ScInBiO<sub>2</sub> [I4mm, #107] / OFR2 (remark: doubtful: the cell and its end members may not have kept one structure) / formation energy referenced to the I4/mmm phases of Sc<sub>2</sub>BiO<sub>2</sub> and In<sub>2</sub>BiO<sub>2</sub> 7.606 meV/atom